First-principles data

- CaPdZn11 (P-1, No. 2), neutral Zn vacancy (V_Zn) (site 4 of 7), 26-atom cell, μ_i = μ_i(pure element): OFR2 (remark: doubtful: it includes the strain energy of another functional's geometry) energy of formation 0.79 eV
- Sc6FeSe2 (P-62m, No. 189): PBEsol enthalpy of formation -0.81 eV atom⁻¹
- Sc2ZrIn (I4/mmm, No. 139), (100) surface, thickness t = 6.6 Å: vdW-DF-cx (remark: doubtful: it includes the strain energy of another functional's geometry) surface formation energy 1.60 J m⁻²
- RhPt3Al4 (R3), neutral Rh-on-Pt antisite, 32-atom cell, from the pure elements: PBEsol energy of formation 0.25 eV